According to LDA, ordered AlP0.25As0.5Sb0.25 [No. 160] has a conduction-band effective mass of 0.32 m₀.
According to MACE-MPA-0+D3(BJ) (machine-learned potential), Sn5PbSiO8 [Imm2] has a volume of 18 Å^3/atom.
According to HSE06+D3(BJ), ordered ReS0.75Se1.25 [No. 156] has a formation enthalpy of -0.2 eV/atom.
According to r2SCAN, SrCa5P3At3 [No. 8] (at a pressure of 3 GPa) has a volume of 29 Å^3/atom.
At the r2SCAN level, MgZn2Te3 [Imm2] (remark: without LO-TO splitting) shows a maximum zone-center phonon frequency (no LO-TO splitting) of 262 cm-1.
According to DD-r2SCANH, bismuth oxysulfide [No. 164] has a calculated band-gap energy of 2.4 eV.
According to HSE06, Fe3MoAl2 [No. 156] has a formation enthalpy of -0.1 eV/atom.
According to PBEsol, Fe2CrCSn [No. 123] (+1.5% strain applied along the [001] axis) has a magnetization M of 0.6 μB per atom.